DFT results

1. Ba₄MgC₄N₈F₂(010) surface [P2₁/c], terminated by a half layer of N over 2 Ba: r²SCAN E − E_VBM of occupied surface states 0.29 eV, onset of empty surface states below the bulk CB edge 0.42 eV, mean tensile surface stress (τ11 + τ22)/2 0.2 N/m
2. Ca₃Cr₃P₄O₁₆(100) surface [P-1], terminated by Ca over O: r²SCAN+U E − E_VBM of occupied surface states 0.10 eV, mean tensile surface stress (τ11 + τ22)/2 -0.2 N/m
3. β-BiKSe₂(10-11) surface, terminated by a half layer of K over Se: r²SCAN+rVV10 E − E_VBM of occupied surface states 0.18 eV, mean tensile surface stress (τ11 + τ22)/2 0.1 N/m
4. TaTmSr₂O₆(10-1) surface [P2₁/c], terminated by O over O and O: r²SCAN (remark: 4f levels left out) E − E_VBM of occupied surface states 0.62 eV, mean tensile surface stress (τ11 + τ22)/2 1.5 N/m